Within PBEsol, CrRu5Si4 (P4/mmm, tetragonal) (remark: not the ground state) is found to have a DOS near EF (about ±0.4 eV) of 0.424 states/eV per atom, a spin polarization ratio near the Fermi energy of 21.94 % and a maximum atom-resolved spin moment of 1.769 μB.